Calculated properties

## CH3NC(CH3)(O)NCH3 adsorbed on the Ru (10-11) facet
rev-vdW-DF2 results
q_Bader(ads): -1.06 e
Δφ on adsorption at 0.93 nm² per adsorbate: -1.32 eV
highest harmonic vibrational frequency of the adsorbate: 3051 cm-1

## trifluoroacetylacetone (enol) adsorbed on amorphous SiO2 with 4.1 OH per nm², molecularly adsorbed at 0.69 per nm²
r²SCAN+rVV10 results
remark: one small patch, and a learned potential made the glass; the surface is metastable, as it has a lower form
total Bader charge summed over the adsorbate atoms, net of nuclear charge: 0.01 e
vacuum-level change caused by the adsorbate: -0.18 eV

## SiBr3 adsorbed on the Mo (110) facet
rev-vdW-DF2 results
remark: some starts fell apart, so it may be short-lived
q_Bader(ads): -0.79 e
Δφ on adsorption at 1.12 nm² per adsorbate: -0.61 eV
highest harmonic vibrational frequency of the adsorbate: 272 cm-1

## CN adsorbed on the Rh (111) facet
rev-vdW-DF2 results
q_Bader(ads): -0.58 e
Δφ on adsorption at 1.01 nm² per adsorbate: 0.23 eV
highest harmonic vibrational frequency of the adsorbate: 1702 cm-1